| formula | theory | interatomic distance R(Co-O) of the newly created bond in the first product [Å] | Mayer bond order between the newly bonded Co and O atoms in the first product | q_Co (Hirshfeld, product 1) [e] | H-C distance (new bond, second product) [Å] | Mayer bond index for the H-C bond formed in the second product |
|---|---|---|---|---|---|---|
| gas-phase reaction Co(CH2CHCH2)(CO)3 + H2O2 → Co(OOH)(CO)3 + CH3CHCH2 | ωB97X-D3(BJ) | 1.86 | 0.93 | 0.09 | 1.10 | 0.96 |